Calculated properties

At the r²SCAN level, an O atom (bonded to 3 Ga; 3.82 Å from the defect) at an O vacancy holding one H (charge -1; as H on metal; the missing O was bonded to 4 Ga; nearest metals Ga at 1.2 Å, Ga at 1.5 Å, Ga at 3.2 Å, Ga at 3.4 Å and Ga at 3.4 Å) in amorphous Ga₂O₃ (remark: such values missed their lab check; a learned potential made the glass; metals trap two of the electrons, and in HSE06 such forms are almost never as stable as charge +1) shows a NQCC C_Q for ¹⁷O of 5.68 MHz and an electric field gradient asymmetry parameter of 0.19.
According to r²SCAN, an O atom (bonded to 1 In, 1 Ga and 1 Zn at 1.87 to 2.16 Å) in amorphous InGaZnO₄ with a low mass density of 4.75 g cm⁻³ (quenched, defect-free, sample ID 1) (remark: such values missed their lab check; a learned potential made the glass) has a NQCC C_Q for ¹⁷O of -4.40 MHz and an electric field gradient asymmetry parameter of 0.26.
According to r²SCAN, an O atom (bonded to 1 In, 2 Ga and 1 Zn at 1.89 to 2.43 Å) in a-InGaZnO (In:Ga:Zn = 1:4:1) (quenched, defect-free, sample ID 2) (remark: such values missed their lab check; a learned potential made the glass) has a NQCC C_Q for ¹⁷O of 5.14 MHz and an electric field gradient asymmetry parameter of 0.22.
At the r²SCAN level, an O atom (bonded to 2 In and 2 Zn at 1.98 to 2.20 Å) in non-crystalline In-Zn oxide of metal composition In:Zn = 1:3 (quenched, defect-free, sample ID 1) (remark: such values missed their lab check; a learned potential made the glass) shows a NQCC C_Q for ¹⁷O of 2.21 MHz and an electric field gradient asymmetry parameter of 0.81.
According to HSE06 on r²SCAN geometries, an O atom (bonded to 1 In, 1 Ga and 1 Zn; 3.32 Å from the defect) at interstitial H (charge -1; as a hydroxyl; nearest metals Ga at 2.4 Å, In at 2.7 Å, In at 2.9 Å, Zn at 2.9 Å and In at 3.1 Å) in a-InGaZnO (In:Ga:Zn = 2:1:1) (remark: such values missed their lab check; a learned potential made the glass; the structure isn't a minimum in HSE06; it may ionize in a larger cell; metals trap two of the electrons, and in HSE06 such forms are almost never as stable as charge +1; includes a lasting rearrangement of the glass) has a NQCC C_Q for ¹⁷O of 5.66 MHz.
At the HSE06 on r²SCAN geometries level, an O atom (bonded to 2 Ga and 1 Zn; 2.56 Å from the defect) at an O vacancy (charge +2; the missing O was bonded to 3 Ga; nearest metals Ga at 2.4 Å, Ga at 2.5 Å, Ga at 2.6 Å, Ga at 2.8 Å and Zn at 3.0 Å) in non-crystalline Ga-Zn oxide of metal composition Ga:Zn = 2:1 (remark: such values missed their lab check; a learned potential made the glass; includes a lasting rearrangement of the glass) shows a NQCC C_Q for ¹⁷O of 5.49 MHz.
At the HSE06 on r²SCAN geometries level, an O atom (bonded to 1 In, 1 Ga and 1 Zn at 1.80 to 2.11 Å) in a-InGaZnO (In:Ga:Zn = 1:3:2) (quenched, defect-free, sample ID 3) (remark: such values missed their lab check; a learned potential made the glass) shows a NQCC C_Q for ¹⁷O of 5.37 MHz.
According to HSE06 on r²SCAN geometries, an O atom (bonded to 2 In and 2 Zn; 3.03 Å from the defect) at an O vacancy (charge +2; the missing O was bonded to 1 In, 1 Ga and 2 Zn; nearest metals Zn at 1.8 Å, In at 2.3 Å, Zn at 2.5 Å, Zn at 3.0 Å and Ga at 3.1 Å) in a-InGaZnO (In:Ga:Zn = 1:1:2) (remark: such values missed their lab check; a learned potential made the glass; includes a lasting rearrangement of the glass; the sign means little, as η is near 1) has a NQCC C_Q for ¹⁷O of 2.79 MHz.